Calculated properties

a ferroelectric Pca2_1 Hf0.5Zr0.5O2(001) film sandwiched between Mo(110) electrodes under short-circuit conditions (8 cation planes thick, ordered alloy, bcc Mo strained to fit the film, abrupt single-domain model, polarization counted from cubic fluorite, polarized from bottom to top, with one added H atom between cation planes 4 and 5 from the bottom, one per 79 Å², neutral cell) was studied in PBEsol on r2SCAN+rVV10 geometries (remark: not checked against measurements; includes a change in the film far from the defect), where its added-H formation energy with H2 at 0 K as reference, no corrections equals 1.04 eV.